Simulation summary

reaction Co(acac)3* → Co(CH3C(O)CHC(CH2)O)(acac)2* + H* on Co/Si-terminated CoSi(100) precovered with 1.3 acac per nm², 1.56 nm² cell, acac: acetylacetonate; r²SCAN+rVV10//rev-vdW-DF2 (remark: the same calculation in rev-vdW-DF2 missed its lab check on clean surfaces' barriers; the slab's lower magnetic state isn't used); activation barrier relative to the adsorbed reactant 0.55 eV
decomposition of chemisorbed or physisorbed SiHCl to surface-bound SiH and Cl on Co/Si-terminated CoSi2(110); r²SCAN+rVV10//rev-vdW-DF2 (remark: the same calculation in rev-vdW-DF2 missed its lab check); activation barrier relative to the adsorbed reactant 0.28 eV
HCOOH* → HCOO* + H* over Mo(110) carrying 1.1 PhMe/nm², 1.75 nm² of surface per periodic cell; optB88-vdW//rev-vdW-DF2 (remark: the same calculation in rev-vdW-DF2 missed its lab check on clean surfaces' barriers); activation barrier relative to the adsorbed reactant 0.61 eV; reverse reaction barrier with respect to separately adsorbed products 1.79 eV
reaction Ru(Me-amd)2(CO)2* → Ru(CH3NC(CH3)NCH2)(Me-amd)(CO)2* + H* on Al-terminated RuAl(100) precovered with 4.3 C2H5 per nm², 1.61 nm² cell, Me-amd: N,N'-dimethylacetamidinate; r²SCAN+rVV10//rev-vdW-DF2 (remark: the same calculation in rev-vdW-DF2 missed its lab check on clean surfaces' barriers); activation barrier relative to the adsorbed reactant 1.49 eV; transition-state level on the energy profile, with the gas-phase reactant as zero 0.35 eV
reaction Ir(hfac)(CO)2* → Ir(CF3C(O)CC(CF3)O)(CO)2* + H* on Ir(211) precovered with 7.7 O per nm², 1.82 nm² cell, hfac: hexafluoroacetylacetonate; r²SCAN+rVV10//rev-vdW-DF2 (remark: the same calculation in rev-vdW-DF2 missed its lab check on clean surfaces' barriers; the barrier may be far too high, as the path may not begin at the reactant's lowest pose); activation barrier relative to the adsorbed reactant 2.48 eV; transition-state level on the energy profile, with the gas-phase reactant as zero 0.48 eV
the reaction AlHCl* → AlCl* + H* on Al/Cu-terminated θ-CuAl2(101); optB88-vdW//rev-vdW-DF2 (remark: the same calculation in rev-vdW-DF2 missed its lab check); activation barrier relative to the adsorbed reactant 0.41 eV
reaction Al(CH3)3* → Al(CH3)2* + CH3* on Al/Ni-terminated NiAl(110) precovered with 3.0 (EtCp) per nm², 1.64 nm² of surface per periodic cell; RPBE//rev-vdW-DF2 (remark: it may split as it lands; the saddle has no imaginary mode on a rigid slab; the layer rearranges into a higher form than its reference, and a lower one may exist; the reactant is unbound in this method, so this means little); activation barrier relative to the adsorbed reactant 0.54 eV
the reaction Ru(acac)3* → Ru(acac)2* + acac* on Ru(0001) precovered with 5.7 NH per nm², 1.59 nm² cell, acac: acetylacetonate; optB88-vdW//rev-vdW-DF2 (remark: the same calculation in rev-vdW-DF2 missed its lab check on clean surfaces' barriers; the barrier may be far too high, as the path may not begin at the reactant's lowest pose; DFT didn't follow the whole path); activation barrier relative to the adsorbed reactant 0.73 eV
reaction Rh(hfac)(CO)2* → Rh(hfac)(CO)* + CO* on Rh(111) precovered with 2.5 CH3 per nm², 1.57 nm² cell, hfac: hexafluoroacetylacetonate; r²SCAN+rVV10//rev-vdW-DF2 (remark: the same calculation in rev-vdW-DF2 missed its lab check on clean surfaces' barriers; the search may have missed a lower arrangement of the layer; the slab's lower magnetic state isn't used); activation barrier relative to the adsorbed reactant 0.65 eV; transition-state level on the energy profile, with the gas-phase reactant as zero -3.61 eV; ETS(covered) − ETS(clean), both relative to the gas phase 0.21 eV
surface reaction MoO2I2_ads → MoO2I_ads + I_ads on tetragonal MoSi2(110) terminated by both Mo and Si atoms; r²SCAN+rVV10//rev-vdW-DF2 (remark: the same calculation in rev-vdW-DF2 missed its lab check; it probably has a faster way to split); activation barrier relative to the adsorbed reactant 0.20 eV; transition-state level on the energy profile, with the gas-phase reactant as zero -4.41 eV
CHNH2* → CHNH* + H* on the Si-terminated Mo5Si3(110) surface; rev-vdW-DF2 (remark: this method missed its lab check); activation barrier relative to the adsorbed reactant 1.23 eV